Hf3WTi2N6 in C2/m | r²SCAN | mean distance between the tungsten site and the 6 closest atoms 2.244 Å